Relaxed structures from a DFT study of these cases:
- an O vacancy with added N near the interface of Al2O3 on 4H-SiC(0001)
- an O vacancy near the interface of Al2O3 on 4H-SiC(0001)

They can include metastable forms and reference structures, such as a clean host or a free molecule. Learned potentials proposed many of the starting structures, and made any amorphous part.

A periodic cell (Al50C75H4NO80Si75, charge -1), relaxed in r2SCAN:
285
Lattice="11.0974 0 0 -0.4268 11.0892 0 0.2194 0.2714 24.2736" pbc="T T T"
C 8.166 0.799 0.117
C 10.317 3.087 0.226
C 7.303 3.751 0.205
C 4.271 4.443 0.168
C 6.471 6.66 0.217
C 0.427 8.215 0.194
C 5.57 9.631 0.179
C 0.048 0.097 0.284
C 5.163 1.526 0.309
C 3.421 7.522 0.288
C 8.662 8.917 0.267
C 2.578 10.483 0.278
C 2.202 2.342 0.369
C 1.284 5.245 0.377
C 9.451 5.987 0.421
Si 6.472 0.271 0.798
Si 8.595 2.527 0.787
Si 5.597 3.279 0.839
Si 4.728 6.196 0.766
Si 6.878 8.406 0.791
Si 0.449 1.848 0.882
Si 7.72 5.457 0.895
Si 1.692 7.028 0.866
Si 3.911 9.218 0.906
Si 0.863 9.905 0.875
Si 8.991 10.69 0.851
Si 3.48 1.081 0.977
Si 2.628 4.064 0.996
Si 9.906 7.708 0.984
Si 10.696 4.751 1.052
C 6.461 0.316 2.718
C 8.592 2.541 2.718
C 5.594 3.29 2.744
C 4.727 6.244 2.704
C 6.896 8.456 2.71
C 9.018 10.687 2.749
C 3.465 1.078 2.821
C 0.485 1.823 2.775
C 2.611 4.044 2.842
C 7.724 5.491 2.78
C 1.741 6.989 2.772
C 9.875 7.725 2.838
C 3.881 9.226 2.777
C 0.907 9.944 2.769
C 10.71 4.762 2.88
Si 1.75 0.578 3.417
Si 9.862 1.324 3.39
Si 6.885 2.051 3.36
Si 3.905 2.81 3.435
Si 8.988 4.258 3.428
Si 6.01 5.018 3.386
Si 3.038 5.782 3.413
Si 8.153 7.225 3.404
Si 5.176 7.97 3.36
Si 2.179 8.714 3.413
Si 10.295 9.462 3.417
Si 7.31 10.184 3.372
Si 4.336 10.933 3.413
Si 0.903 3.533 3.459
Si 0.053 6.501 3.462
C 1.757 0.586 5.304
C 9.865 1.334 5.285
C 6.878 2.067 5.263
C 3.897 2.809 5.317
C 0.906 3.542 5.331
C 9.001 4.283 5.311
C 6.014 5.032 5.282
C 3.038 5.778 5.303
C 0.053 6.506 5.334
C 8.154 7.244 5.294
C 5.171 7.985 5.268
C 2.184 8.72 5.306
C 10.3 9.47 5.303
C 7.309 10.197 5.269
C 4.324 10.941 5.296
Si 6.459 0.345 5.908
Si 3.467 1.078 5.936
Si 0.475 1.814 5.935
Si 8.577 2.561 5.92
Si 5.61 3.306 5.921
Si 2.616 4.05 5.938
Si 10.715 4.778 5.946
Si 7.722 5.523 5.926
Si 4.744 6.267 5.924
Si 9.863 7.744 5.932
Si 6.876 8.48 5.911
Si 3.893 9.218 5.93
Si 0.911 9.953 5.945
Si 9.014 10.697 5.916
Si 1.759 7 5.951
C 6.456 0.357 7.782
C 3.466 1.087 7.815
C 0.481 1.819 7.809
C 8.578 2.576 7.797
C 5.615 3.322 7.802
C 2.616 4.058 7.813
C 10.715 4.786 7.822
C 7.729 5.541 7.808
C 4.744 6.277 7.808
C 1.755 7 7.831
C 9.863 7.754 7.809
C 6.873 8.493 7.792
C 3.889 9.23 7.824
C 0.918 9.951 7.831
C 9.018 10.704 7.795
Si 8.16 0.848 8.423
Si 5.18 1.593 8.433
Si 2.192 2.331 8.44
Si 10.29 3.05 8.432
Si 4.329 4.547 8.442
Si 6.449 6.775 8.446
Si 8.575 8.985 8.436
Si 5.602 9.732 8.442
Si 10.733 11.179 8.449
Si 7.318 3.826 8.462
Si 1.325 5.273 8.469
Si 9.435 6.034 8.451
Si 3.461 7.504 8.463
Si 0.471 8.228 8.466
Si 2.616 10.465 8.502
C 8.167 0.855 10.286
C 5.186 1.619 10.288
C 2.197 2.351 10.311
C 10.289 3.043 10.302
C 4.333 4.55 10.33
C 9.439 6.051 10.323
C 6.443 6.796 10.333
C 8.566 8.995 10.325
C 5.601 9.75 10.321
C 10.744 11.164 10.336
C 7.339 3.856 10.38
C 1.313 5.263 10.373
C 3.443 7.508 10.352
C 0.465 8.216 10.359
C 2.618 10.482 10.441
Si 0.501 1.824 10.893
Si 8.592 2.553 10.908
Si 5.632 3.322 10.927
Si 4.743 6.282 10.947
Si 6.852 8.522 10.943
Si 9.009 10.723 10.916
Si 6.457 0.41 10.986
Si 3.494 1.173 11.018
Si 2.623 4.061 10.95
Si 10.668 4.77 10.958
Si 7.747 5.621 11.024
Si 1.741 6.977 10.976
Si 9.838 7.765 10.964
Si 3.917 9.228 10.984
Si 0.908 9.918 11.015
H 0.539 1.789 12.364
H 4.738 6.257 12.435
O 10.469 4.676 12.537
O 3.485 1.503 12.595
O 8.559 2.444 12.571
O 5.666 3.261 12.58
O 2.784 4.128 12.616
O 7.803 5.929 12.623
O 1.779 6.906 12.632
O 9.654 7.923 12.618
O 6.782 8.559 12.642
O 4.109 9.15 12.604
O 9.108 10.732 12.553
N 6.468 0.456 12.659
O 0.828 9.631 12.656
Al 5.579 9.915 13.268
Al 4.116 2.906 13.516
Al 8.044 7.473 13.565
Al 6.887 2.117 13.657
Al 9.416 3.909 13.717
Al 10.138 9.382 13.726
Al 9.626 0.969 13.81
Al 1.812 8.335 13.809
Al 2.559 5.337 13.974
O 10.451 2.514 14.169
O 10.544 11.027 14.444
O 7.775 3.691 14.552
O 8.586 8.951 14.625
O 2.565 9.82 14.622
O 8.089 0.975 14.74
O 5.221 2.014 14.671
O 3.946 4.361 14.738
O 2.801 6.969 14.769
O 0.28 8.477 14.819
Al 1.182 10.988 14.852
O 1.286 4.466 15.011
O 2.095 1.581 15.055
O 9.79 5.116 15.072
O 5.423 10.07 15.082
Al 0.781 2.715 15.152
O 7.656 6.786 15.238
Al 7.968 5.064 15.678
Al 6.737 11.12 15.848
Al 3.848 9.486 15.89
Al 0.145 5.421 16
Al 4.688 1.382 16.18
Al 8.14 8.347 16.249
Al 4.457 4.338 16.415
Al 2.86 7.076 16.527
O 0.609 10.534 16.6
O 10.962 2.294 16.686
O 6.237 4.324 16.749
O 0.997 6.778 16.738
Al 0.373 8.516 16.656
O 4.557 7.885 16.767
O 3.534 11.004 16.843
O 6.343 1.282 16.905
O 2.343 8.767 16.903
O 7.43 9.981 16.986
O 4.043 2.735 17.154
O 9.69 8.377 17.171
O 8.86 4.993 17.321
O 3.27 5.457 17.295
Al 0.275 0.809 17.527
O 0.319 4.616 17.65
Al 6.833 2.869 17.651
O 7.287 7.395 17.721
Al 10.009 3.493 17.754
Al 2.02 10.382 17.757
O 8.509 2.521 18.051
Al 5.618 7.717 18.172
O 1.9 1.019 18.298
Al 8.639 6.414 18.35
Al 1.843 5.154 18.392
Al 3.259 2.099 18.593
O 0.56 8.982 18.633
O 9.712 11.174 18.585
Al 7.105 10.248 18.729
O 5.531 9.41 18.89
Al 9.894 9.012 18.989
O 2.339 3.523 19.207
O 10.562 2.629 19.299
O 6.163 3.404 19.339
O 2.708 9.96 19.302
Al 9.152 1.408 19.396
O 9.808 7.18 19.425
O 4.588 1.144 19.465
O 5.349 6.41 19.498
O 7.355 0.756 19.58
O 8.191 9.257 19.647
O 1.694 6.407 19.681
Al 4.309 10.426 19.661
O 8.12 5.468 19.774
Al 1.788 8.398 19.809
Al 6.463 5.062 19.923
Al 0.967 2.844 20.125
Al 5.921 2 20.437
O 3.374 8.106 20.612
Al 9.422 6.255 20.926
O 1.507 1.354 21.011
Al 4.43 6.863 21.028
O 10.209 9.651 20.984
O 9.604 1.102 21.204
O 0.676 4.181 21.207
Al 1.508 5.809 21.423
Al 8.51 9.159 21.435
O 4.511 10.305 21.426
O 1.374 9.095 21.503
Al 10.728 11.322 21.478
O 4.418 2.539 21.589
O 3.424 5.458 21.598
O 11.02 6.837 21.734
O 8.284 7.367 21.733
O 7.199 2.316 21.789
O 6.428 5.115 21.775
O 5.722 7.852 21.839
O 9.244 4.675 22.023
Al 3.023 9.326 22.034
O 7.255 10.33 21.983
Al 2.968 1.441 22.11
Al 8.249 0.918 22.38
Al 7.65 3.936 22.511
Al -0.009 8.526 22.503
Al 5.736 9.569 22.491
Al 3.948 4.056 22.606
Al 6.871 6.758 22.564
Al 10.842 4.216 22.746
O 2.76 10.967 23.024
O 0.403 0.383 23.132
O 3.535 8.069 23.137
O 9.356 9.152 23.131
O 2.602 2.822 23.165
O 1.231 5.269 23.224
H 5.357 1.788 23.489
H 9.725 6.309 23.607

A periodic cell (Al50C75H4NO80Si75, charge +1), relaxed in HSE06:
285
Lattice="11.0974 0 0 -0.4268 11.0892 0 0.2194 0.2714 24.2736" pbc="T T T"
C 8.165 0.791 0.128
C 10.314 3.077 0.227
C 7.303 3.742 0.218
C 4.271 4.433 0.184
C 6.473 6.651 0.229
C 0.425 8.203 0.213
C 5.574 9.621 0.189
C 0.046 0.084 0.292
C 5.163 1.512 0.325
C 3.417 7.512 0.285
C 8.667 8.907 0.254
C 2.578 10.474 0.28
C 2.205 2.332 0.374
C 1.28 5.23 0.371
C 9.449 5.973 0.433
Si 6.474 0.259 0.808
Si 8.595 2.516 0.793
Si 5.597 3.265 0.848
Si 4.727 6.187 0.771
Si 6.883 8.396 0.795
Si 0.449 1.835 0.882
Si 7.72 5.445 0.906
Si 1.691 7.01 0.872
Si 3.909 9.205 0.91
Si 0.864 9.893 0.888
Si 8.989 10.675 0.858
Si 3.479 1.066 0.99
Si 2.624 4.05 1.004
Si 9.901 7.695 0.991
Si 10.696 4.735 1.056
C 6.459 0.29 2.733
C 8.59 2.517 2.728
C 4.725 6.222 2.713
C 6.894 8.434 2.721
C 3.463 1.052 2.835
C 0.482 1.797 2.78
C 5.593 3.265 2.755
C 7.722 5.47 2.795
C 1.739 6.963 2.783
C 9.868 7.701 2.85
C 3.881 9.2 2.788
C 0.906 9.918 2.783
C 9.012 10.661 2.761
C 2.607 4.02 2.852
C 10.709 4.736 2.888
Si 1.745 0.551 3.418
Si 9.861 1.297 3.39
Si 6.883 2.023 3.361
Si 3.902 2.784 3.432
Si 8.986 4.232 3.428
Si 6.008 4.994 3.384
Si 3.036 5.754 3.417
Si 8.146 7.204 3.413
Si 5.176 7.944 3.363
Si 2.179 8.686 3.416
Si 10.291 9.434 3.418
Si 7.306 10.155 3.378
Si 4.334 10.905 3.415
Si 0.9 3.505 3.459
Si 0.048 6.474 3.462
C 1.75 0.548 5.309
C 9.863 1.295 5.295
C 6.875 2.026 5.275
C 3.894 2.77 5.317
C 0.903 3.503 5.337
C 8.998 4.247 5.314
C 6.013 4.998 5.282
C 3.037 5.735 5.313
C 0.045 6.468 5.339
C 8.142 7.216 5.318
C 5.168 7.946 5.285
C 2.185 8.682 5.318
C 10.294 9.432 5.308
C 7.301 10.157 5.289
C 4.319 10.9 5.309
Si 6.452 0.302 5.901
Si 3.457 1.042 5.92
Si 0.474 1.777 5.935
Si 8.577 2.524 5.909
Si 5.606 3.274 5.9
Si 2.613 4.003 5.935
Si 10.711 4.737 5.939
Si 7.719 5.486 5.921
Si 4.744 6.223 5.923
Si 1.754 6.956 5.942
Si 9.857 7.707 5.932
Si 6.861 8.446 5.936
Si 3.895 9.175 5.93
Si 0.903 9.912 5.933
Si 9.01 10.656 5.911
C 6.443 0.313 7.81
C 3.457 1.036 7.808
C 0.479 1.77 7.824
C 8.575 2.529 7.796
C 5.612 3.284 7.784
C 2.615 3.991 7.823
C 10.714 4.732 7.823
C 7.731 5.494 7.805
C 4.748 6.22 7.816
C 1.75 6.941 7.823
C 9.854 7.707 7.814
C 0.906 9.898 7.821
C 9.007 10.65 7.799
C 6.847 8.454 7.869
C 3.887 9.174 7.859
Si 8.167 0.805 8.392
Si 5.16 1.574 8.377
Si 10.285 3 8.431
Si 7.314 3.781 8.438
Si 4.323 4.494 8.433
Si 9.438 5.982 8.444
Si 10.721 11.126 8.433
Si 2.19 2.266 8.455
Si 1.328 5.21 8.451
Si 6.452 6.698 8.474
Si 3.451 7.423 8.451
Si 0.469 8.168 8.454
Si 8.575 8.93 8.461
Si 5.575 9.7 8.46
Si 2.596 10.41 8.466
C 5.16 1.598 10.242
C 8.153 0.788 10.277
C 10.272 2.97 10.314
C 4.326 4.471 10.331
C 1.327 5.161 10.348
C 9.462 5.986 10.316
C 3.42 7.366 10.33
C 0.48 8.14 10.348
C 8.561 8.922 10.342
C 10.715 11.102 10.313
C 2.211 2.241 10.374
C 7.329 3.788 10.352
C 6.466 6.662 10.36
C 2.6 10.397 10.376
C 5.525 9.569 10.677
Si 6.438 0.427 10.761
Si 0.473 1.742 10.905
Si 8.561 2.513 10.897
Si 5.633 3.287 10.909
Si 10.699 4.706 10.934
Si 4.752 6.19 10.95
Si 8.994 10.639 10.911
Si 3.517 1.027 10.978
Si 2.628 3.97 10.951
Si 7.809 5.509 11.043
Si 1.723 6.862 10.97
Si 9.86 7.704 10.972
Si 3.752 9.048 10.98
Si 0.875 9.864 10.96
Si 6.902 8.338 11.071
N 5.51 10.549 11.998
H 0.481 1.696 12.38
H 4.711 6.175 12.438
O 8.392 2.433 12.545
O 10.637 4.654 12.516
O 9.043 10.752 12.534
O 3.738 1.093 12.649
O 5.64 3.15 12.577
O 2.796 3.977 12.628
O 1.774 6.788 12.628
O 9.757 7.873 12.623
O 6.942 8.136 12.648
O 3.5 8.994 12.616
O 0.809 9.674 12.599
O 8.08 5.613 12.677
Al 4.137 10.558 13.365
Al 4.034 2.887 13.575
Al 8.183 7.386 13.605
Al 9.538 1.071 13.729
Al 9.387 4.201 13.659
Al 1.952 8.407 13.668
Al 10.168 9.445 13.691
Al 6.934 2.519 13.847
Al 2.533 5.387 13.935
O 10.289 2.648 14.129
O 10.459 11.142 14.399
O 7.876 1.029 14.511
O 7.798 3.834 14.633
O 8.714 8.902 14.617
O 2.688 10.111 14.565
O 5.224 2.043 14.658
O 3.935 4.387 14.728
O 2.836 7.046 14.724
O 2.026 1.678 14.827
O 0.452 8.753 14.78
Al 1.079 11.052 14.86
Al 0.688 2.789 15.041
O 1.258 4.531 14.962
O 5.125 10.442 15.012
O 9.794 5.3 15.05
O 7.641 6.825 15.262
Al 6.642 11.167 15.718
Al 7.987 5.172 15.781
Al 0.162 5.493 15.999
Al 3.814 9.617 16.03
Al 4.748 1.408 16.229
Al 8.153 8.399 16.227
Al 4.455 4.399 16.418
Al 2.84 7.164 16.481
O 10.962 2.386 16.626
Al 0.373 8.62 16.614
O 0.591 10.689 16.605
O 0.982 6.894 16.65
O 6.247 4.37 16.766
O 4.532 8.016 16.799
O 2.311 8.891 16.823
O 6.409 1.365 16.871
O 7.339 10.021 16.855
O 3.487 11.128 16.968
O 4.057 2.782 17.137
O 9.702 8.468 17.161
O 8.931 5.091 17.337
O 3.266 5.54 17.265
Al 0.247 0.953 17.573
O 0.372 4.692 17.64
Al 6.855 2.929 17.705
O 7.293 7.458 17.714
Al 10.059 3.568 17.761
Al 1.938 10.449 17.831
O 8.543 2.636 18.086
Al 5.626 7.79 18.192
O 1.869 1.096 18.366
Al 1.895 5.174 18.421
Al 8.656 6.51 18.373
O 9.666 11.221 18.536
Al 3.287 2.122 18.586
O 0.586 9.078 18.612
Al 7.12 10.323 18.657
O 5.547 9.488 18.877
Al 9.902 9.101 18.984
O 10.655 2.598 19.225
O 2.386 3.557 19.214
O 2.718 9.983 19.316
Al 9.155 1.454 19.396
O 6.168 3.465 19.362
O 9.824 7.267 19.439
O 7.377 0.821 19.528
O 4.609 1.188 19.476
O 5.357 6.468 19.508
O 8.186 9.324 19.602
O 1.7 6.438 19.685
Al 4.315 10.467 19.678
O 8.135 5.533 19.766
Al 1.782 8.433 19.835
Al 6.48 5.128 19.941
Al 1.018 2.845 20.127
Al 5.913 2.061 20.462
O 3.367 8.13 20.627
Al 9.429 6.306 20.933
O 10.2 9.708 20.959
O 1.52 1.371 21.053
Al 4.424 6.892 21.053
O 9.615 1.162 21.201
O 0.674 4.187 21.197
Al 1.506 5.819 21.43
Al 8.508 9.197 21.405
O 4.502 10.327 21.442
Al 11.153 0.268 21.501
O 1.363 9.114 21.519
O 4.418 2.557 21.611
O 3.422 5.475 21.609
O 11.026 6.852 21.742
O 8.273 7.411 21.715
O 7.203 2.343 21.792
O 6.446 5.152 21.78
O 5.718 7.877 21.86
O 9.244 4.707 22.021
O 7.258 10.365 21.97
Al 2.986 1.443 22.14
Al 3.021 9.331 22.053
Al 8.256 0.946 22.382
Al 7.655 3.964 22.521
Al -0.012 8.538 22.53
Al 5.744 9.597 22.494
Al 3.939 4.069 22.624
Al 6.88 6.79 22.572
Al 10.836 4.225 22.742
O 9.353 9.15 23.13
O 2.759 10.964 23.056
O 0.379 0.341 23.154
O 2.612 2.816 23.195
O 1.226 5.265 23.232
O 3.523 8.063 23.151
H 5.357 1.778 23.505
H 9.721 6.294 23.619

A periodic cell (Al50C75H4NO80Si75, net moment 1 μB), relaxed in HSE06:
285
Lattice="11.0974 0 0 -0.4268 11.0892 0 0.2194 0.2714 24.2736" pbc="T T T"
C 8.171 0.79 0.128
C 10.32 3.077 0.229
C 7.308 3.74 0.219
C 4.277 4.432 0.184
C 6.48 6.65 0.231
C 0.43 8.202 0.211
C 5.58 9.62 0.189
C 0.05 0.083 0.292
C 5.169 1.512 0.324
C 3.424 7.512 0.284
C 8.671 8.905 0.259
C 2.582 10.474 0.276
C 2.21 2.332 0.375
C 1.285 5.231 0.371
C 9.455 5.973 0.432
Si 6.479 0.259 0.811
Si 8.601 2.515 0.797
Si 4.734 6.186 0.775
Si 6.888 8.395 0.799
Si 0.454 1.834 0.886
Si 5.602 3.265 0.852
Si 7.726 5.443 0.909
Si 1.697 7.01 0.872
Si 3.915 9.206 0.91
Si 0.869 9.893 0.888
Si 8.995 10.675 0.861
Si 3.485 1.067 0.989
Si 2.63 4.05 1.006
Si 9.909 7.694 0.994
Si 10.702 4.735 1.06
C 6.467 0.294 2.729
C 8.598 2.519 2.728
C 4.734 6.223 2.711
C 6.904 8.435 2.718
C 3.471 1.056 2.832
C 0.49 1.8 2.78
C 5.601 3.267 2.756
C 7.73 5.468 2.793
C 1.748 6.965 2.778
C 9.88 7.703 2.847
C 3.888 9.204 2.783
C 0.913 9.922 2.779
C 9.021 10.664 2.758
C 2.615 4.023 2.851
C 10.717 4.739 2.889
Si 1.755 0.555 3.42
Si 9.868 1.301 3.394
Si 6.891 2.026 3.367
Si 3.911 2.788 3.438
Si 8.995 4.233 3.434
Si 6.016 4.995 3.391
Si 3.045 5.758 3.418
Si 8.159 7.202 3.409
Si 5.184 7.947 3.361
Si 2.186 8.689 3.414
Si 10.299 9.438 3.418
Si 7.315 10.16 3.379
Si 4.343 10.909 3.416
Si 0.909 3.509 3.463
Si 0.06 6.477 3.463
C 1.763 0.556 5.308
C 9.873 1.303 5.293
C 6.885 2.032 5.275
C 3.905 2.78 5.32
C 0.914 3.51 5.336
C 9.009 4.248 5.318
C 6.022 4.999 5.289
C 3.047 5.744 5.31
C 0.062 6.474 5.337
C 8.161 7.212 5.3
C 5.18 7.95 5.27
C 2.192 8.688 5.306
C 10.303 9.439 5.304
C 7.314 10.164 5.278
C 4.33 10.909 5.302
Si 6.464 0.307 5.911
Si 3.474 1.05 5.926
Si 0.484 1.784 5.936
Si 8.584 2.526 5.923
Si 5.617 3.273 5.92
Si 2.623 4.015 5.939
Si 10.723 4.745 5.944
Si 7.731 5.488 5.924
Si 4.754 6.234 5.925
Si 1.768 6.966 5.947
Si 9.87 7.712 5.927
Si 6.882 8.444 5.916
Si 3.903 9.181 5.922
Si 0.914 9.919 5.931
Si 9.018 10.665 5.914
C 6.458 0.306 7.798
C 3.475 1.053 7.81
C 0.492 1.783 7.817
C 8.583 2.531 7.808
C 5.621 3.279 7.808
C 2.624 4.012 7.823
C 10.726 4.746 7.824
C 7.743 5.496 7.805
C 4.756 6.235 7.813
C 1.769 6.958 7.831
C 9.873 7.715 7.803
C 6.88 8.447 7.803
C 3.9 9.185 7.817
C 0.92 9.912 7.814
C 9.02 10.666 7.796
Si 8.16 0.801 8.422
Si 5.188 1.55 8.419
Si 2.203 2.286 8.446
Si 10.295 3.012 8.43
Si 4.335 4.508 8.439
Si 9.447 5.996 8.443
Si 8.587 8.941 8.432
Si 10.735 11.14 8.432
Si 7.323 3.787 8.457
Si 1.337 5.233 8.463
Si 6.467 6.721 8.451
Si 3.474 7.462 8.457
Si 0.483 8.186 8.45
Si 5.607 9.672 8.455
Si 2.621 10.422 8.452
C 8.151 0.799 10.307
C 5.184 1.571 10.299
C 10.286 2.998 10.304
C 4.334 4.506 10.33
C 9.463 6.012 10.313
C 6.471 6.721 10.332
C 0.49 8.172 10.342
C 8.582 8.948 10.308
C 10.743 11.125 10.315
C 2.21 2.293 10.354
C 7.333 3.809 10.374
C 1.332 5.216 10.37
C 3.465 7.462 10.354
C 5.6 9.673 10.364
C 2.62 10.436 10.356
Si 6.447 0.32 10.936
Si 0.485 1.773 10.895
Si 8.577 2.517 10.891
Si 5.628 3.291 10.925
Si 2.634 4.017 10.948
Si 10.688 4.733 10.944
Si 4.771 6.237 10.941
Si 9.015 10.664 10.896
Si 3.496 1.076 10.958
Si 7.788 5.561 11.03
Si 1.76 6.933 10.966
Si 9.863 7.732 10.956
Si 6.885 8.436 10.991
Si 3.888 9.186 10.964
Si 0.918 9.888 10.952
H 0.508 1.729 12.369
H 4.745 6.208 12.431
O 10.546 4.648 12.522
O 9.072 10.735 12.53
O 3.635 1.173 12.633
O 8.483 2.443 12.552
O 5.598 3.234 12.591
O 2.785 4.035 12.629
O 1.837 6.882 12.629
O 9.748 7.905 12.607
O 6.915 8.325 12.59
O 3.762 9.279 12.614
O 0.899 9.681 12.594
N 6.197 0.552 12.653
O 7.97 5.75 12.651
Al 8.101 7.428 13.547
Al 4.203 10.848 13.515
Al 4.038 2.946 13.561
Al 6.89 2.265 13.685
Al 9.36 4.033 13.666
Al 2.006 8.487 13.674
Al 10.16 9.422 13.687
Al 9.575 1.024 13.754
Al 2.547 5.426 13.937
O 10.35 2.583 14.144
O 10.474 11.093 14.408
O 7.982 0.989 14.615
O 7.731 3.727 14.56
O 8.695 8.893 14.615
O 2.713 10.14 14.609
O 5.09 1.969 14.66
O 3.927 4.415 14.736
O 2.868 7.088 14.728
O 0.477 8.774 14.774
O 2.011 1.647 14.912
Al 1.077 11.028 14.889
O 1.265 4.539 14.961
Al 0.71 2.787 15.078
O 9.764 5.169 15.053
O 7.639 6.802 15.234
O 5.141 10.467 15.159
Al 7.95 5.104 15.695
Al 6.68 11.181 15.798
Al 0.131 5.471 15.979
Al 3.815 9.612 16.083
Al 8.148 8.369 16.219
Al 4.723 1.378 16.259
Al 4.434 4.385 16.421
Al 2.827 7.156 16.486
O 0.959 6.883 16.611
Al 0.367 8.612 16.601
O 0.569 10.661 16.634
O 10.952 2.386 16.652
O 6.22 4.367 16.754
O 4.517 8.002 16.834
O 6.388 1.38 16.899
O 2.298 8.875 16.852
O 7.361 10.004 16.905
O 3.459 11.116 17.04
O 4.037 2.773 17.154
O 9.702 8.455 17.152
O 8.872 5.051 17.312
O 3.241 5.53 17.269
Al 0.225 0.937 17.574
O 0.336 4.701 17.641
Al 6.843 2.946 17.692
O 7.285 7.44 17.712
Al 10.027 3.564 17.758
Al 1.909 10.432 17.867
O 8.521 2.618 18.094
Al 5.624 7.777 18.206
O 1.833 1.085 18.392
Al 1.87 5.16 18.417
Al 8.627 6.459 18.356
O 9.646 11.225 18.55
Al 3.264 2.104 18.59
O 0.575 9.055 18.635
Al 7.125 10.304 18.689
O 5.544 9.475 18.896
Al 9.892 9.051 18.976
O 10.618 2.621 19.25
O 2.362 3.547 19.211
Al 9.141 1.456 19.406
O 6.158 3.455 19.363
O 9.808 7.224 19.415
O 2.696 9.979 19.353
O 4.591 1.18 19.492
O 5.357 6.455 19.519
O 7.364 0.803 19.558
O 8.191 9.297 19.621
O 1.691 6.426 19.686
Al 4.304 10.461 19.679
O 8.126 5.502 19.769
Al 1.777 8.413 19.848
Al 6.468 5.11 19.951
Al 0.998 2.836 20.128
Al 5.916 2.044 20.457
O 3.369 8.115 20.626
Al 9.425 6.286 20.924
O 10.205 9.689 20.974
O 1.511 1.368 21.059
Al 4.427 6.883 21.064
O 9.611 1.148 21.208
O 0.675 4.178 21.206
Al 1.504 5.809 21.431
Al 8.513 9.184 21.419
O 4.507 10.315 21.443
Al 11.149 0.257 21.502
O 1.367 9.089 21.531
O 4.42 2.553 21.615
O 3.422 5.466 21.612
O 11.019 6.843 21.733
O 8.278 7.395 21.715
O 7.203 2.337 21.794
O 6.443 5.142 21.788
O 5.726 7.868 21.861
O 9.244 4.695 22.022
O 7.261 10.353 21.977
Al 2.983 1.443 22.137
Al 3.024 9.326 22.051
Al 8.253 0.937 22.386
Al 7.656 3.954 22.525
Al -0.014 8.527 22.53
Al 5.745 9.587 22.498
Al 3.944 4.063 22.627
Al 6.885 6.78 22.576
Al 10.837 4.223 22.747
O 2.76 10.964 23.05
O 3.537 8.061 23.149
O 9.352 9.137 23.136
O 0.38 0.337 23.153
O 2.611 2.816 23.194
O 1.225 5.269 23.232
H 5.363 1.78 23.504
H 9.726 6.293 23.618
